Calculated properties

Compound, Space group, Functional, Result
Na4LiRuO4, C2, hybrid DFT (HSE06), mass density 3.244 g/cm3; mean nearest-neighbor separation 2.079 Å; unit cell dimension a 5.306 Å; lattice parameter b 10.01 Å; lattice parameter c 5.363 Å; angle β between the conventional lattice vectors a and c 108.4 °
Ge3 S1 Se4 Sn2, Cm, DFT (PBEsol), mass density 5.775 g/cm3; mean separation ⟨d⟩ between selenium and its 3 closest neighbors 2.741 Å
Ag2 Al1 Cu1 Te4, C2, DFT (PBEsol), mass density 5.977 g/cm3; mean nearest-neighbor separation 2.583 Å; mean separation ⟨d⟩ between copper and its 4 closest neighbors 2.524 Å
O4 Si1 W1, I4_1md, DFT (r2SCAN), mass density 8.078 g/cm3; mean nearest-neighbor separation 1.789 Å; unit cell dimension a 6.120 Å; lattice parameter c 6.057 Å; mean separation ⟨d⟩ between silicon and its 6 closest neighbors 1.805 Å; mean separation ⟨d⟩ between tungsten and its 6 closest neighbors 2.025 Å
Ba4Sr8Mg3In, I4mm, DFT (r2SCAN), mass density 3.062 g/cm3; mean nearest-neighbor separation 3.758 Å; unit cell dimension a 8.534 Å; lattice parameter c 21.42 Å; mean separation ⟨d⟩ between magnesium and its 8 closest neighbors 3.678 Å; mean separation ⟨d⟩ between indium and its 8 closest neighbors 3.594 Å
K2 Ni4 Se3 Te1, Amm2, DFT (r2SCAN), mass density 5.325 g/cm3; mean nearest-neighbor separation 2.579 Å; unit cell dimension a 5.725 Å; lattice parameter b 5.736 Å; lattice parameter c 12.87 Å; mean separation ⟨d⟩ between tellurium and its 4 closest neighbors 2.520 Å
Ba2 Bi2 Sr1, P-3m1, DFT (PBEsol), mass density 6.022 g/cm3; mean nearest-neighbor separation 3.487 Å; unit cell dimension a 5.820 Å; lattice parameter c 7.334 Å; mean separation ⟨d⟩ between strontium and its 11 closest neighbors 3.835 Å; mean separation ⟨d⟩ between barium and its 11 closest neighbors 3.912 Å
La2 Pd1 Pt1 Y3, P-1, DFT (PBEsol), mass density 7.429 g/cm3; mean nearest-neighbor separation 2.900 Å; unit cell dimension a 6.528 Å; lattice parameter b 7.404 Å; lattice parameter c 8.626 Å; mean separation ⟨d⟩ between platinum and its 7 closest neighbors 2.930 Å
B2 C1 Ca3 La6 Sn3, C2/m, DFT (r2SCAN), mass density 5.244 g/cm3; mean nearest-neighbor separation 2.779 Å; unit cell dimension a 12.75 Å; lattice parameter b 7.396 Å; lattice parameter c 9.024 Å; angle β between the conventional lattice vectors a and c 90.21 °
Ir1 Pt3 Si4 Sr4, I-42m, DFT (r2SCAN), mass density 6.940 g/cm3; mean nearest-neighbor separation 2.685 Å; unit cell dimension a 5.772 Å; lattice parameter c 17.81 Å; mean separation ⟨d⟩ between iridium and its 4 closest neighbors 2.416 Å; mean separation ⟨d⟩ between platinum and its 4 closest neighbors 2.454 Å
U2SiGeO8, I-4, DFT (PBEsol), mass density 8.440 g/cm3; mean nearest-neighbor separation 1.817 Å; unit cell dimension a 5.020 Å; lattice parameter c 11.01 Å; mean separation ⟨d⟩ between germanium and its 4 closest neighbors 1.774 Å; mean separation ⟨d⟩ between silicon and its 4 closest neighbors 1.663 Å
La1 Lu5 N6, C2/m, DFT (r2SCAN), mass density 10.71 g/cm3; mean nearest-neighbor separation 2.346 Å; unit cell dimension a 5.935 Å; lattice parameter b 10.28 Å; lattice parameter c 5.920 Å; angle β between the conventional lattice vectors a and c 109.5 °